Compound	Space group	Case	Method	Remark	Formation energy with Fermi level in mid gap [eV]
chalcopyrite ZnSiAs2	-	Al-for-Zn substitution, optimal growth conditions for forming the defect	r2SCAN with HSE06 band edges	-	0.54
half-Heusler YPdBi	F-43m	Sn-for-Bi substitution, optimal growth conditions for forming the defect	r2SCAN with HSE06 band edges	Its formation energy is below zero at every Fermi level, so either the crystal takes up this defect in bulk, or a competing phase that would limit it isn't listed	-0.43
C7H7LiO4	P2_1/c	F-for-O substitution, Wyckoff position 4e at (0.07, 0.14, 0.79), chemical potentials fixed by the host's decomposition products	r2SCAN+rVV10 with HSE06 band edges	-	1.78
RbLuO2	R-3m	F-for-O substitution, optimal growth conditions for forming the defect	r2SCAN with HSE06 band edges	further charges may be stable	0.27
YSbSe3	P2_1/m	Mg-for-Y substitution, optimal growth conditions for forming the defect	r2SCAN+rVV10 with HSE06 band edges	-	0.00
Li3DySb2	P-3m1	Sn on Sb's site, in the growth that favours it most	r2SCAN with HSE06 band edges	further charges may be stable	0.07
high-temperature LaBO3	-	Ge-for-B substitution, optimal growth conditions for forming the defect	r2SCAN with HSE06 band edges	-	1.06
Cu2In2Te3S	C2	antisite In on the Cu sublattice, optimal growth conditions for forming the defect	r2SCAN+rVV10 with HSE06 band edges	further charges may be stable	0.93